DFT results

With r2SCAN, we obtain for BeHfN2 in P3m1, no. 156 a density of 8.61 g/cm³, an energy above competing phases of 154 meV/atom and a cohesive energy of 6.38 eV/atom.
With DD-RSH-CAM with spin-orbit coupling, we obtain for YSiTe3 in P21/c, no. 14 a calculated excess of the least direct gap over the band gap by DD-RSH-CAM of 0.12 eV.
Calculations on KNaTa2O6 in Fm-3m, no. 225 with r2SCAN yield a bulk modulus of 211 GPa.
With r2SCAN+rVV10, we obtain for Cs3Mg2F7 in I4/mmm, no. 139 a bulk modulus of 53 GPa.
With r2SCAN, we obtain for La2ZnO4 in P42/ncm, no. 138 a formation energy of -3.1 eV per atom.
Calculations on the (010) BaPd surface in Cmcm, no. 63 with r2SCAN yield a surface energy of 0.3 J/m².
Calculations on the (0001) Ni5O8 surface in R-3m, no. 166 with HSE06, as a correction to r2SCAN+U+rVV10 yield an ionisation energy by HSE06 of 6.25 eV and an electron affinity by HSE06 at the most stable face of 4.23 eV.
With r2SCAN+rVV10, we obtain for MgGeTa2Mo2O12 in Cmmm, no. 65 a density of 7.14 g/cm³, an energy above competing phases of 71 meV/atom and a cohesive energy of 6.37 eV/atom.
Calculations on the (001) Hf9Si8N16 surface in C2/m, no. 12 with r2SCAN yield an adsorption energy of whole H2O in r2SCAN of -0.15 eV.
Calculations on Sr7AgPd8F48 in P-1, no. 2 with r2SCAN yield a formation energy of -2.4 eV per atom.
With r2SCAN, we obtain for ScGaO3 in Pnma a net magnetic moment of 0.0 μB per atom.
Calculations on V5GaC2 in Immm with r2SCAN yield a net magnetic moment of 0.0 μB per atom.
With r2SCAN, we obtain for Co2Ni2Ge in R-3m, no. 166 a density of 9.04 g/cm³, an energy above competing phases of 103 meV/atom, a cohesive energy of 4.58 eV/atom and a states at Fermi level of 0.59 per eV per atom.
With HSE06, we obtain for PbZn31Te32 in P-4m2, no. 115 a calculated band gap of 1.1 eV.
With r2SCAN+rVV10, we obtain for HgCd2TeSe2 in Cc, no. 9 a shear modulus of 14 GPa and a Young's modulus of 38 GPa.
Calculations on MgZn2Be3S6 in Pna21 with r2SCAN yield a calculated band gap of 4.1 eV.